Computed values

Within r2SCAN+rVV10, Cs2KGaSb2 [#72] is found to have a theoretical band-gap energy of 1.1 eV.

Within DFT-HSE06, TlLaMgWO6 [#11] is found to have a theoretical band-gap energy of 3.5 eV.

MgBeHfO4 [#62] was studied in DFT-HSE06, where its theoretical band-gap energy equals 6.0 eV.

Y12BiTa3O28 [P2] was studied in r2SCANh, where its theoretical band-gap energy equals 3.6 eV.

BeScAlO4 [#62] was studied in DFT-PBEsol, where its theoretical band-gap energy equals 4.8 eV.

Within DFT-HSE06, Rh6In3BiS4 [C2/c] (no spin) is found to have a theoretical band-gap energy of 0.2 eV.

Within DD-r2SCANH with spin-orbit coupling, ordered Mg0.5Hg0.5Te [#160] is found to have a theoretical band-gap energy of 0.9 eV.

Within r2SCAN+rVV10, NeSF6 [Cmcm] is found to have a theoretical band-gap energy of 7.4 eV.